Compound, Symmetry, Case, Functional, Result
CoNiCu, "I4mm, no. 107", -, MACE-MPA-0 (machine-learned potential), volume per atom 11.3 Å³/atom
Ti4MoCN4, Imm2, -, SevenNet-0 (machine-learned potential), volume per atom 9.8 Å³/atom
Mg3InGaO6, R3m, -3% uniaxial strain along [0001], DFT-PBEsol, volume per atom 11.7 Å³/atom
NiPtGeSi, "Pmn21, no. 31", -, LAK, density of states within about 0.2 eV of the Fermi energy 0.273 states/eV per atom